Calculated properties

Compound & System & Theory & Remark & Result \\
\hline
an O vacancy in amorphous In-Sc oxide (In:Sc = 5:1) & Fermi level at the conduction band minimum, against ½O2 & r²SCAN & a learned potential made the glass; not checked against measurements & site-to-site standard deviation of the formation energy in charge state +2 0.69 eV \\
Cl at an interstitial site in amorphous In-Zn oxide (In:Zn = 1:3 at. ratio) & E$_{F}$ − E$_{CBM}$ = 0, Δμ = 0 with respect to ½Cl$_{2}$ & HSE & a learned potential made the glass; not checked against measurements & site-to-site standard deviation of the formation energy in charge state -1 0.24 eV \\
F on O's site in amorphous In-Ga-Zn oxide (In:Ga:Zn = 1:1:2) & Fermi level at the conduction band minimum, against ½F2 and ½O2 & r²SCAN & a learned potential made the glass; not checked against measurements & site-to-site standard deviation of the formation energy in charge state +1 0.29 eV \\
hydrogen interstitial (H_i) in a-In-Ga-Sn-O with In:Ga:Sn = 1:1:1 & E$_{F}$ − E$_{CBM}$ = 0, Δμ = 0 with respect to ½H$_{2}$ & DD-PBE0 & a learned potential made the glass; not checked against measurements; some of its traps are shallow in r2SCAN, and may ionise in a larger cell & site-to-site standard deviation of the formation energy in charge state -1 0.40 eV \\
H at an interstitial site in amorphous In-Sb oxide (In:Sb = 5:1 at. ratio) & E$_{F}$ − E$_{CBM}$ = 0, Δμ = 0 with respect to ½H$_{2}$ & r²SCAN & a learned potential made the glass; not checked against measurements; some of its traps are shallow in r2SCAN, and may ionise in a larger cell & site-to-site standard deviation of the formation energy in charge state -1 0.29 eV \\
O at an interstitial site in amorphous Ga-Zn oxide (Ga:Zn = 2:1 at. ratio) & E$_{F}$ − E$_{CBM}$ = 0, Δμ = 0 with respect to ½O$_{2}$ & DD-PBE0 & a learned potential made the glass; not checked against measurements, and a related check on crystals missed & site-to-site standard deviation of the formation energy in charge state 0 0.19 eV; site-to-site standard deviation of the formation energy in charge state -2 0.43 eV \\